compound & case & theory & remark & energy per atom relative to the bulk metal [eV] \\
\hline
3-atom Co cluster on the clean buckled-dimer Si(100)-p(2×2) surface & putative global minimum, unreacted with the surface & r2SCAN+rVV10 & this method missed its lab check; an atom lies within the surface; rests on an intact structure that is metastable against reacting with the surface; the reference is hcp Co, though this method puts fcc lower & 0.99 \\